When tetragonal BaO<sub>3</sub>Ti (+1.2% strain applied along the [110] axis) is calculated with GGA-PBEsol, the mean transverse strain is -0.398 %.
When tetragonal F<sub>2</sub>Zn (+1.5% strain applied along the [001] axis) is calculated with GGA-PBE, the mean transverse strain is -0.630 %.
When CGeSi<sub>2</sub> in P3m1 (+0.75% strain applied along the [1-100] axis) is calculated with GGA-PBEsol, the mean transverse strain is -0.183 %.
When 2H-SiC in P63mc (+1.2% uniaxial strain along [1-100]) is calculated with GGA-PBEsol, the mean transverse strain is -0.170 %.
We ran GGA-PBEsol on schreibersite (Fe<sub>3</sub>P) (+0.5% strain applied along the [001] axis) and found that its mean transverse strain is -0.166 %.
We ran r²SCAN on In<sub>6</sub>NP<sub>3</sub>Sb<sub>2</sub> in P3m1 (-1.6% strain applied along the [1-100] axis) and found that its mean transverse strain is 0.510 %.
When Cd<sub>5</sub>HgSe<sub>8</sub>Zn<sub>2</sub> in P3m1 (+2% strain applied along the [0001] axis) is calculated with GGA-PBE, the mean transverse strain is -0.588 %.
When Cd<sub>2</sub>S<sub>3</sub>SeZn<sub>2</sub> in P3m1 (+1.5% strain applied along the [0001] axis) is calculated with GGA-PBEsol, the mean transverse strain is -0.476 %.
When PtAg in P-6m2 (+1.5% uniaxial strain along [0001]) is calculated with GGA-PBEsol, the mean transverse strain is -0.357 %.
When MnRuCo2Pb2 in P-3m1 (-0.75% uniaxial strain along [1-100]) is calculated with GGA-PBE, the mean transverse strain is 0.295 %.
When trigonal Se (-1% strain applied along the [0001] axis) is calculated with PBE+D3(BJ), the mean transverse strain is 0.607 %.
We ran GGA-PBEsol on GdCl3 in P63/m (-1% uniaxial strain along [0001]) and found that its mean transverse strain is 0.517 %.